Simulation summary

Within RPBE//rev-vdW-DF2, TiBr4 adsorbed on Al-terminated Al3Ti(110) precovered with 17.1 Al per nm² (1.4 nm² cell) (remark: the same calculation in rev-vdW-DF2 missed its lab check on clean surfaces; the program warned about an electronic state; it binds differently on the clean surface) is found to have a weakening of adsorption relative to the clean surface (positive if weaker) of 1.13 eV.
Within RPBE, Re diffusion along the Ir(111)/Ti-terminated TiN(111) coincidence interface (16:13 surface unit cells, twist angle 13.9°, in-plane strain in TiN of 0.8% and 0.8%) (remark: the same calculation in r2SCAN missed its lab check; an idealized interface) is found to have a relative energy of substitutional Re, referenced to the most stable Re state there of 0.00 eV.